DFT results

Sc2Se (space group Pnma), (100) surface, 14.4 Å film
functional: HSE12
E_vac − EF: 3.41 eV

Hg₃STe₂ (space group Imm2, no. 44)
functional: Stillinger-Weber (force field)
remark: without LO-TO splitting
highest-frequency Γ mode without LO–TO splitting: 329 cm⁻¹

Ge₃Pb₅ (space group Fmm2, no. 42)
functional: r2SCAN meta-GGA
formation energy from the elements: 0.22 eV atom⁻¹

InNi₄Sn₆ (space group I4̄2m, no. 121)
functional: HSE06 hybrid DFT
computed electronic band gap: 0.00 eV

In2GaAlSb4 (space group P-4m2), Si substituting for Ga, 1 in 4
functional: r2SCAN meta-GGA
remark: doubtful
substitutional energy: 1.40 eV

B4PAsSb2 (space group I-42m), neutral B vacancy, 32-atom cell
functional: DFT (PBEsol)
remark: doubtful
net spin magnetic moment per cell: 0.185 μB
max. atomic spin moment ms: 0.017 μB

Ca2FeWO6 (space group R3), Mo substituting for W, 1 in 4
functional: r2SCAN meta-GGA
remark: doubtful
unit cell dimension a: 5.503 Å
lattice parameter c: 13.30 Å
avg. dopant–NN distance (6 neighbors): 1.982 Å
volumetric strain based on volume per atom: -0.423 %

Ti2TaMoAl8 (space group Pmm2), Fe substituting for Al (site 3 of 8), 1 in 16
functional: DFT-LDA
near-Fermi-level density of states (DOS, window half-width ≈ 0.4 eV): 0.558 states/eV per atom
degree of spin polarisation around EF: 1.21 %
net spin magnetic moment per cell: 0.615 μB
max. atomic spin moment ms: 0.666 μB

CCoLa (space group P2₁/c, no. 14)
functional: PET-OMat-S (machine-learned potential)
remark: without LO-TO splitting
highest-frequency Γ mode without LO–TO splitting: 700 cm⁻¹

Ca₃InRh₈ (space group Cm, no. 8)
functional: rev-vdW-DF2
near-Fermi-level density of states (DOS, window half-width ≈ 0.4 eV): 1.095 states/eV per atom

Br₄CsGa (100) (space group Pnma, no. 62), film thickness 6.1 Å
functional: DFT (PBEsol)
electron affinity: 3.11 eV

AuGe₃Sr₂Zn₄ (space group C222, no. 21)
functional: r2SCAN meta-GGA
unit cell dimension a: 6.073 Å
lattice constant b: 6.114 Å
lattice parameter c: 10.86 Å

double perovskite AlO₆Sr₂Ta (space group Fm3̄m, no. 225), scandium-on-tantalum substitution, substituted fraction x = 1/4
functional: r2SCAN+D3(BJ)
remark: doubtful
net spin magnetic moment per cell: 2 μB

PtSc₆Te₂ (space group P31m, no. 157), neutral scandium interstitial, 27-atom simulation cell
functional: HSE06 hybrid DFT
near-Fermi-level density of states (DOS, window half-width ≈ 0.4 eV): 0.638 states/eV per atom

LaPPd (space group P6₃/mmc, no. 194), platinum-on-palladium substitution, substituted fraction x = 1/8
functional: DFT (PBEsol)
substitutional energy: -0.21 eV

Ga₄Pd₂Sc₃ (space group P6̄, no. 174)
functional: optB88-vdW
near-Fermi-level density of states (DOS, window half-width ≈ 0.4 eV): 0.409 states/eV per atom

BaCaFeN₂ (space group C2/m, no. 12)
functional: r2SCAN meta-GGA
remark: not the ground state
formation energy from the elements: -0.69 eV atom⁻¹

AsP₁₂Sb₃ (space group R3m, no. 160)
functional: HSE06+D3(BJ)
remark: doubtful: it includes the strain energy of another functional's geometry
excess enthalpy over a mechanical mixture of R3m AsP₃ and R3m SbP₃: 4.657 meV per atom

LaPbPd (101̄0) (space group P6̄2m, no. 189), film thickness 20.1 Å
functional: r2SCAN+rVV10
E_vac − EF: 2.97 eV

BaYMnS4 (space group P21/m), neutral Y-on-Mn antisite, 28-atom cell
functional: HSE06 hybrid DFT
near-Fermi-level density of states (DOS, window half-width ≈ 0.4 eV): 0.023 states/eV per atom
degree of spin polarisation around EF: 94.46 %
net spin magnetic moment per cell: 12 μB
max. atomic spin moment ms: 3.780 μB

SnTi₃ (space group Pm3̄m, no. 221), lead-on-tin substitution, substituted fraction x = 1/8
functional: rMS-RPBEl
remark: doubtful: it includes the strain energy of another functional's geometry
substitutional energy: 0.87 eV

Al₂Fe₅ (0001) (space group R3̄m, no. 166), film thickness 11.6 Å
functional: HSE06 hybrid DFT
remark: doubtful
E_vac − EF: 3.80 eV

NbV₄W₅ (110) (space group P4/mmm, no. 123), film thickness 6.5 Å
functional: r2SCAN+SOC
remark: doubtful: it includes the strain energy of another functional's geometry
surface energy γ: 3.14 J/m2

ScNbB3 (space group Cmcm), (001) surface, 7.8 Å film
functional: r2SCAN meta-GGA
near-Fermi-level density of states (DOS, window half-width ≈ 0.2 eV): 0.434 states/eV per atom